{"compound": "orthorhombic zirconium(IV) oxide (ZrO2)", "space_group": "Pbcn", "system": "window: 700 1400", "method": "perturbation theory for the Raman spectrum (r2SCAN, on vdW-DF3-opt2's modes)", "scattering efficiency of the strongest Raman line between 700 and 1400 cm⁻¹ [10⁻⁹ per cm and steradian]": 0.4, "scattering efficiency of all the Raman lines between 700 and 1400 cm⁻¹, longitudinal ones aside [10⁻⁹ per cm and steradian]": 0.4, "share of the strongest Raman line between 700 and 1400 cm⁻¹ in the area of all above 50 cm⁻¹, longitudinal ones aside [%]": 0.0}